Computed values

Crystal & Symmetry & Case & Theory & Result & measured \\
\hline
AuS$_{4}$V$_{2}$(100) surface & Imm2 & 7.8 Å thick layer & HSE & DOS within ~0.2 eV of E$_{F}$ 0.259 states/eV per atom & - \\
Sc3Se & Pnma & In substituting for Sc (14-fold site), 1 in 24 & GGA-PBEsol & substitutional energy -0.05 eV & - \\
beta-LiPb & - & - & r2SCAN+rVV10 & DOS within ~0.4 eV of E$_{F}$ 0.304 states/eV per atom & - \\
BiSbSnZn & R3m & - & MACE-MPA-0 (machine-learned potential) & elastic stiffness constant C$_{44}$ 6.81 GPa; VRH Poisson's ratio 0.398; aggregate compressional wave velocity V$_{P}$ 2.744 km s⁻¹; transverse sound velocity v$_{t}$ of the polycrystalline aggregate 1.131 km s⁻¹; θ$_{D}$^el 118.0 K & - \\
BN & P-6m2 & - & rev-vdW-DF2 & bulk modulus B 140 GPa & BN (4-coordinate): bulk modulus 369 GPa \\
Ge$_{4}$Ti$_{3}$Zr$_{2}$(010) surface & P2$_{1}$/c & 13.8 Å thick layer & r²SCAN & surface formation energy 2.17 J m⁻² & - \\
Rb3KThSe4 & P1 & - & HSE & ΔE$_{mix}$ vs. C2/m K$_{4}$ThSe$_{4}$ and C2/m Rb$_{4}$ThSe$_{4}$ 1.821 meV atom⁻¹ & - \\
AuCoSn$_{4}$ & P4/mmm & - & PET-OMat-S (machine-learned potential) & lowest zone-centre optic mode frequency (negative when imaginary) 41.51 cm^-1 & - \\
Al$_{3}$CuPt$_{4}$Sr$_{2}$ & P-4m2 & $\mathrm{In_{Al}}$ defect (4-fold site), site fraction 1/12 & HSE12 & DOS within ~0.4 eV of E$_{F}$ 0.353 states/eV per atom & - \\
Heusler AlCu$_{2}$Ti & - & $\mathrm{W_{Cu}}$ defect, site fraction 1/16 & r²SCAN & length of lattice vector a 6.009 Å; doped-site bond distance d$_{avg}$, averaged over the 8 nearest neighbours 2.636 Å; relative change in volume per atom 1.458 % & - \\
PdAg & P-6m2 & neutral Ag-on-Pd antisite, 36-atom cell & rev-vdW-DF2 & DOS within ~0.4 eV of E$_{F}$ 0.479 states/eV per atom & - \\
SrCaPt8B2 & P-31m & neutral Pt vacancy (13-fold site), 36-atom cell & N12 & DOS within ~0.4 eV of E$_{F}$ 0.474 states/eV per atom & - \\